Ti2Ga(10-10) slab (space group P63/mmc), film thickness 7.8 Å by PBEsol → surface energy γ 2.35 J/m2
Mg4ZnS5 (space group C2/m), (100) surface, 10.6 Å film by PET-MAD-S 1.6 (machine-learned potential) → surface energy γ 1.26 J/m2
epsilon-MoO3 by r²SCAN+rVV10 → mean spacing of neighbouring layers 6.880 angstrom
MgCu2O3(1 0 0) slab (space group Pmmn), film thickness 4.0 Å by PBEsol → surface energy γ 1.01 J/m2
Sn5Sb(0 1 0) slab (space group Cm), film thickness 9.1 Å by rev-vdW-DF2 → work function φ 4.26 eV
KLiTiN2 (space group P-4m2) by PBE → V/N 15.5 Å^3/atom
Li2Ga2TaVS8 (space group C2/m) by PBE (remark: doubtful: it includes the strain energy of another functional's geometry) → formation energy referenced to the Imma phases of LiGaVS4 and LiGaTaS4 -24.89 meV atom⁻¹
Ta2Nb4C3 (space group P-3m1), Mn-for-Ta substitution (Mn_{Ta}), doped with 25% manganese by PBE (remark: doubtful) → total magnetic moment per cell 0.936 μB, maximum atom-resolved spin moment 1.184 μB
BiSbSTe2 (space group R3m), freestanding sheet, 1 monolayer by LDA → calculated minimum direct band gap 1.146 eV
FeNiS2, sheet by PBE → work function φ 4.70 eV
Zn2ScInAl2O8 (space group C2/m) by r²SCAN+rVV10 → V/N 10.8 Å^3/atom
ordered Mg0.25Cd0.25Zn0.5O(0 1 0) slab (space group Amm2), film thickness 8.0 Å by HSE06 → EA 4.93 eV